Simulation summary

compound; case; functional; remark; vacancy migration barrier via a neighboring Mo atom [eV]
vacant Mo site in amorphous Mo2C; mean value over the sites sampled; r2SCAN; "not checked against measurements; a learned potential made the glass; sites were chosen for an easy hop of the host's atom"; 0.87